DFT results

compound, space group, system, method, result
Co2 Fe1 Pb1, No. 225, -, r²SCAN+rVV10, D(E) averaged from about 0.2 eV below to about 0.2 eV above E_F 0.161 states/eV per atom; mean Fermi velocity ⟨v_F⟩ 9.889 10⁵ m/s; spin polarization around the Fermi energy 86.65 %; highest spin magnetic moment among all atomic sites 3.198 Bohr magnetons
Zr2SSe2Te, Pm, +1.6% uniaxial strain along [001], rVV10, D(E) averaged from about 0.2 eV below to about 0.2 eV above E_F 0.123 states/eV per atom; E(ε) − E(0) 1.908 meV per atom; uniaxial stress σ (positive in tension) 1.391 GPa
Lu2CuAu, Fm-3m, -, hybrid DFT (HSE06), D(E) averaged from about 0.2 eV below to about 0.2 eV above E_F 0.435 states/eV per atom; mean Fermi velocity ⟨v_F⟩ 6.221 10⁵ m/s
S4 Se2 Ti2 Zr1, No. 156, -, rVV10, D(E) averaged from about 0.2 eV below to about 0.2 eV above E_F 0.215 states/eV per atom
Cu8 Ru1, No. 139, at 3 GPa, hybrid DFT (HSE06), D(E) averaged from about 0.2 eV below to about 0.2 eV above E_F 0.380 states/eV per atom
In1 Ir2 Mg1, No. 225, -, DFT (r2SCAN), D(E) averaged from about 0.2 eV below to about 0.2 eV above E_F 0.263 states/eV per atom; mean Fermi velocity ⟨v_F⟩ 9.803 10⁵ m/s; ħω_p (directional average) 6.532 eV; orientation-averaged ρλ product 11.52 10⁻¹⁶ Ω m²
Ba1 Cd1 In3, No. 119, "+2% uniaxial deformation along [100], cell otherwise fixed", HISS, D(E) averaged from about 0.2 eV below to about 0.2 eV above E_F 0.269 states/eV per atom; E(ε) − E(0) 2.702 meV per atom; uniaxial stress σ (positive in tension) 1.435 GPa
Zr2TiS2Se4, P3m1, -, DFT-PBEsol, D(E) averaged from about 0.2 eV below to about 0.2 eV above E_F 0.138 states/eV per atom
Al1 Cu1 Ni1 Zr1, No. 164, -, HSE12s+SOC, D(E) averaged from about 0.2 eV below to about 0.2 eV above E_F 0.429 states/eV per atom
Mg1 Ni1 Y2, No. 123, constrained to the Y2NiZn lattice, rMS-RPBEl, D(E) averaged from about 0.2 eV below to about 0.2 eV above E_F 0.662 states/eV per atom
Co1 Mo2, No. 140, -, LAK, D(E) averaged from about 0.2 eV below to about 0.2 eV above E_F 0.993 states/eV per atom
Cd2InN, R-3m, -, HSE03, D(E) averaged from about 0.2 eV below to about 0.2 eV above E_F 0.265 states/eV per atom; mean Fermi velocity ⟨v_F⟩ 6.609 10⁵ m/s
Ag2 Ba1 La1 Zn2, No. 164, -, BLYP, D(E) averaged from about 0.2 eV below to about 0.2 eV above E_F 0.720 states/eV per atom
Co1 Fe1 Ge1 V1, No. 216, constrained to the VFeCoSi lattice, DFT-PBEsol, D(E) averaged from about 0.2 eV below to about 0.2 eV above E_F 0.538 states/eV per atom; mean Fermi velocity ⟨v_F⟩ 1.954 10⁵ m/s; spin polarization around the Fermi energy 82.88 %; highest spin magnetic moment among all atomic sites 1.037 Bohr magnetons
Pb2 S3 Se3 Ti1, No. 156, -, r²SCAN+SOC, D(E) averaged from about 0.2 eV below to about 0.2 eV above E_F 0.135 states/eV per atom
Bi1 Sb1 Sc2, No. 194, under biaxial strain of +1.5% in the (0001) plane, hybrid DFT (HSE06), D(E) averaged from about 0.2 eV below to about 0.2 eV above E_F 0.142 states/eV per atom; E(ε) − E(0) 4.067 meV per atom; average of the two in-plane principal stresses (tension taken as positive) 1.569 GPa
Pt2 Se3 Te1, No. 156, -, DFT (LDA), D(E) averaged from about 0.2 eV below to about 0.2 eV above E_F 0.317 states/eV per atom
L12 PtNi3, Pm-3m, -1% biaxial strain in the (110) plane, DFT-PBEsol, D(E) averaged from about 0.2 eV below to about 0.2 eV above E_F 1.597 states/eV per atom; mean Fermi velocity ⟨v_F⟩ 2.580 10⁵ m/s; spin polarization around the Fermi energy -60.91 %; highest spin magnetic moment among all atomic sites 0.706 Bohr magnetons; E(ε) − E(0) 3.238 meV per atom; average of the two in-plane principal stresses (tension taken as positive) -4.492 GPa
Al1 Co2 Ta1, No. 123, -, DFT (LDA), D(E) averaged from about 0.2 eV below to about 0.2 eV above E_F 0.726 states/eV per atom; mean Fermi velocity ⟨v_F⟩ 3.697 10⁵ m/s
Cu3 Pt2, No. 166, under biaxial strain of +2.4% in the (0001) plane, r²SCAN+D3(BJ), D(E) averaged from about 0.2 eV below to about 0.2 eV above E_F 0.377 states/eV per atom; E(ε) − E(0) 16.15 meV per atom; average of the two in-plane principal stresses (tension taken as positive) 7.827 GPa
Ca2HfZrSbP3, Pm, +0.5% biaxial strain in the (001) plane, vdW-DF3-opt2, D(E) averaged from about 0.2 eV below to about 0.2 eV above E_F 0.179 states/eV per atom
O2 P2 S1, No. 164, -, DFT (LDA), D(E) averaged from about 0.2 eV below to about 0.2 eV above E_F 0.190 states/eV per atom
Ag1 Co2 Ga2, No. 164, -, hybrid DFT (HSE06), D(E) averaged from about 0.2 eV below to about 0.2 eV above E_F 0.270 states/eV per atom; spin polarization around the Fermi energy -11.72 %; highest spin magnetic moment among all atomic sites 1.993 Bohr magnetons
PtNi2Si4, R-3m, at 3 GPa, HSEsol, D(E) averaged from about 0.2 eV below to about 0.2 eV above E_F 0.204 states/eV per atom
Fe1 Mo1 V2, No. 225, -, r²SCAN+SOC, D(E) averaged from about 0.2 eV below to about 0.2 eV above E_F 0.409 states/eV per atom
N1 Sc1 Sn1, No. 187, -, hybrid DFT (HSE06), D(E) averaged from about 0.2 eV below to about 0.2 eV above E_F 0.200 states/eV per atom
Ag2 Y1 Zn2, No. 139, under biaxial strain of -1.2% in the (110) plane, DFT (r2SCAN), D(E) averaged from about 0.2 eV below to about 0.2 eV above E_F 0.495 states/eV per atom; E(ε) − E(0) 2.727 meV per atom; average of the two in-plane principal stresses (tension taken as positive) -1.981 GPa
Ag4 Ca1 P2, No. 65, under biaxial strain of +0.8% in the (001) plane, r²SCAN+D3(BJ)-ATM, D(E) averaged from about 0.2 eV below to about 0.2 eV above E_F 0.243 states/eV per atom; E(ε) − E(0) 0.925 meV per atom; average of the two in-plane principal stresses (tension taken as positive) 1.034 GPa
scandium digermanide, No. 63, +2.4% uniaxial deformation along [001], DFT-PBEsol, D(E) averaged from about 0.2 eV below to about 0.2 eV above E_F 0.376 states/eV per atom; E(ε) − E(0) 5.052 meV per atom; uniaxial stress σ (positive in tension) 3.734 GPa
Ge1 Ru5, No. 10, -1% uniaxial deformation along [010], HISS, D(E) averaged from about 0.2 eV below to about 0.2 eV above E_F 0.673 states/eV per atom; E(ε) − E(0) 1.291 meV per atom; uniaxial stress σ (positive in tension) -2.815 GPa
SrAuGe, P-6m2, -, LDA (VWN), D(E) averaged from about 0.2 eV below to about 0.2 eV above E_F 0.456 states/eV per atom; mean Fermi velocity ⟨v_F⟩ 6.021 10⁵ m/s
Ni5 Sc1, No. 216, -, DFT (r2SCAN), D(E) averaged from about 0.2 eV below to about 0.2 eV above E_F 1.301 states/eV per atom